CuCd$_{2}$GaS$_{4}$(010) slab [Cm, no. 8], 9.7 Å film | SevenNet-0 (machine-learned potential) | surface energy 0.3 J/m2
ZrPt$_{2}$Ag [I4/mmm, no. 139], Pt-site Ga, 1 in 16 | r2SCAN | density of states within about 0.4 eV of the Fermi level 0.361 states/eV per atom